Compound; Symmetry; System; Functional; Remark; Result
Pd2Si; P-62m; stoichiometric crystal; RPBE + transition-state theory with r²SCAN vibrations; "the same calculation in r2SCAN missed its lab check on diffusion in compounds; the vibrations may not be converged with the k-points; a lower path may exist; may depend on the cell's size; the crystal distorts easily, so it may depend on the cell; may be far off, as the crystal is nearly unstable"; "log10 D of whole formula units (D in cm²/s, net transport, not tracer) at 100 °C, perpendicular to the c axis -40.2; log10 D of whole formula units (D in cm²/s, net transport, not tracer) at 300 °C, perpendicular to the c axis -27.5; log10 D of whole formula units (D in cm²/s, net transport, not tracer) at 400 °C, perpendicular to the c axis -23.8"
CoSi2; Fm-3m; 0.2 at.% excess Co; r²SCAN + transition-state theory with r²SCAN vibrations; "this method missed its lab check on diffusion in compounds; the vibrations may not be converged with the k-points; a lower path may exist"; "common logarithm of the net-transport formula-unit diffusivity (not a tracer diffusivity) in cm²/s at 100 °C -54.8; common logarithm of the net-transport formula-unit diffusivity (not a tracer diffusivity) in cm²/s at 300 °C -35.9; common logarithm of the net-transport formula-unit diffusivity (not a tracer diffusivity) in cm²/s at 400 °C -30.6; D0(formula unit), net transport, not tracer 0.3 cm²/s"